With HSE06, we obtain for a Pd interstitial defect in beta-MoSi2 (remark: this charge state isn't settled) a distance from the Pd atom to its nearest neighbour, Si (charge 0) of 2.14 Å and a distance from the Pd atom to its nearest neighbour, Si (charge -2) of 2.14 Å.